Calculated properties

We ran PBEsol on tetragonal YInSnMoS₈ (I4̄m2) (at 3 GPa) and found that its volume is 23.6 Å³/atom.
We ran PBEsol on tetragonal CoPtAl₂ (P4/mmm) (at 6 GPa) and found that its net spin moment is 0.18 Bohr magnetons per atom.
When WN2 (Fd-3m) (+1.5% uniaxial strain along [001]) is calculated with PET-MAD-S 1.6 (machine-learned potential), the strain energy is 0.820 meV/atom and the uniaxial tensile stress (negative in compression) is 0.642 GPa.
When cubic Cu₅Co₃ (Im3̄m) is calculated with LDA, the net spin moment is 0.43 Bohr magnetons per atom.
When cubic BaCo₃Ir₄O₁₂ (Im3̄) is calculated with PBE+U, the calculated band gap on the k-point mesh, which may exceed the true gap (0 if below 0.1 eV) is 0.00 eV.
We ran LDA on monoclinic InGa₃N₄ (Pm) (+1% uniaxial strain along [010]) and found that its electron effective mass m* is 0.10 m_0.
We ran r2SCAN+rVV10 on rhombohedral Sn₃Si₄C₃Ge₄ (R3m) and found that its lattice constant a is 3.294 angstrom, its lattice parameter c is 81.64 angstrom, its calculated density is 5.163 g/cm³, its avg. NN distance rNN is 2.208 angstrom, its shortest bond length from Ge to its first coordination sphere is 2.323 angstrom and its distance from germanium to the furthest atom in its first coordination sphere is 2.700 angstrom.
We ran PBEsol on rutile WO2 (P42/mnm) and found that its electronic density of states near the Fermi level (within about 0.2 eV) is 0.284 states/eV per atom, its G_VRH is 155.8 GPa, its VRH-averaged elastic modulus E is 400.9 GPa, its elastic stiffness constant C11 is 454.5 GPa, its elastic stiffness constant C12 is 346.7 GPa and its elastic stiffness constant C13 is 172.9 GPa.